β-ZrF$_4$(100) with one ZrF$_4$ adunit, reaction ZrBr3* + F* + HBr(g) → ZrBr4* + HF(g) at the added Zr atom (originally bonded to 6 F), 1.54 nm² surface cell / HSE06-D3(BJ)//r2SCAN+rVV10 (remark: not checked against measurements; a state may be metastable) / ΔE$_{uptake}$ of the ligand: 0.32 eV
SnF4(001), reaction Sn* + F* + C2H6(g) → Sn(C2H5)* + HF(g) at a top Sn atom (originally bonded to 6 F), 1.65 nm² cell / RPBE//r2SCAN+rVV10 (remark: not checked against measurements) / ΔE$_{uptake}$ of the ligand: 0.23 eV